1. isolated Ru adatom on H-terminated Si(100)-(2×1) (one H per dimer atom), including any reaction with the surface: HSE06+D3(BJ)//r2SCAN+rVV10 (remark: the same calculation in r2SCAN+rVV10 missed its lab check; an atom lies within the surface; it reacts with the surface, and a lower structure may well be missing) binding energy against the free atom (positive if bound) 4.68 eV